According to HSE, an O vacancy near the interface of SiO2 on the polar faces of 4H-SiC (1.7 Å into the amorphous SiO2 from interface 2, the C face, (000-1), of 4H-SiC against SiO2, at a site bonded to 2 Si) (remark: one site in one model) has a M_tot (spin) for charge state -2 of 0.00 μ_B and a R_min(Si-Si) across the vacancy (charge -2) of 3.74 Å. According to HSE, vacant O site near the junction of SiO2 with the (111) surface of Si (2.5 Å deep in the a-SiO2 layer measured from interface 2, bonded to 2 Si) (remark: one site in one model) has a M_tot (spin) for charge state 0 of 0.00 μ_B and a R_min(Si-Si) across the vacancy (charge 0) of 2.34 Å. According to HSE, an O vacancy with added S near the interface of amorphous Al2O3 on amorphous InGaZnO4 (0.6 Å into the amorphous Al2O3 from interface 1) (remark: one site in one model) has a M_tot (spin) for charge state 0 of 0.00 μ_B, a minimum bond length at the S atom (S–Al bond), charge state 0 of 2.342 Å and an atomic charge of S in the intrinsic atomic orbital basis, charge state 0 of -0.43 e. At the HSE level, an O vacancy with added 2 F near the interface of amorphous SiO2 on amorphous InGaZnO4 (2.2 Å into the amorphous InGaZnO4 from interface 1) (remark: one site in one model) shows a M_tot (spin) for charge state 0 of 0.00 μ_B. At the HSE level, Re on W's site beside a vacancy of Se in free-standing monolayer 2H-WSe2 (remark: such sites, shapes and spins missed their lab check) shows a N_↑ − N_↓ (q = -1) of 0.0 μ_B, a nearest-neighbor distance of the Re atom (to Se) in the -1 charge state of 2.46 Å and a Bader charge of Re for the defect in charge state -1 of 0.51 e. At the HSE level, N-decorated O vacancy near the interface of amorphous HfO2 on amorphous InGa3Zn2O8 (within non-crystalline InGa3Zn2O8, 2.5 Å from interface no. 1) (remark: one site in one model) shows a M_tot (spin) for charge state +3 of 0.00 μ_B, a minimum bond length at the N atom (N–O bond), charge state +3 of 1.39 Å and an atomic charge of N in the intrinsic atomic orbital basis, charge state +3 of -0.12 e. According to HSE, an O vacancy near the interface of amorphous HfO2 on amorphous In3GaZn2O8 (0.4 Å into the amorphous HfO2 from interface 1, at a site bonded to 2 Hf + 1 In + 1 Zn) (remark: one site in one model) has a M_tot (spin) for charge state +2 of 0.00 μ_B and a shortest Zn-In distance across the vacancy in charge state +2 of 3.26 Å. At the HSE level, O vacancy with 2 added F atoms near the amorphous Al2O3/amorphous InGaZn4O7 interface (within non-crystalline Al2O3, 1.9 Å from interface no. 1) (remark: one site in one model) shows a M_tot (spin) for charge state +2 of 0.00 μ_B. According to HSE, H_i point defect near the interface of a-Al2O3 on a-In3GaZn2O8 (3.6 Å inside a-In3GaZn2O8 from interface 2, coordinated by 1 O (q = +1) or by 1 In and 1 Zn (q = -1)) (remark: one site in one model) has a M_tot (spin) for charge state -1 of 0.00 μ_B, a minimum bond length at the H atom (H–In bond), charge state -1 of 1.778 Å and an atomic charge of H in the intrinsic atomic orbital basis, charge state -1 of -0.28 e.